Simulation summary

* MoO2Cl2 on C2H5/Mo(110) at a precoverage of 3.6 C2H5/nm², simulation cell of 1.12 nm² in the surface plane: rev-vdW-DF2 (remark: it may split as it lands) d_min(Mo_ads-Mo_surf) 2.35 Å, minimum bond length from adsorbed-species chlorine to surface molybdenum 2.61 Å, minimum bond length from adsorbed-species oxygen to surface molybdenum 2.10 Å, max. Mo-Cl bond length (adsorbate) 2.69 Å, max. Mo-O bond length (adsorbate) 2.06 Å
* Mo(HBr)(NH2)Br2 adsorbed on the Mo/N-terminated (001) surface of β-Mo2N: rev-vdW-DF2 (remark: some starts fell apart, so it may be short-lived) d_min(Mo_ads-Mo_surf) 2.42 Å, minimum bond length from adsorbed-species bromine to surface molybdenum 2.65 Å, minimum bond length from adsorbed-species nitrogen to surface molybdenum 2.11 Å, max. Mo-Br bond length (adsorbate) 2.66 Å, d(Br–H) in the adsorbate 1.50 Å, d(Mo–N) in the adsorbate 2.20 Å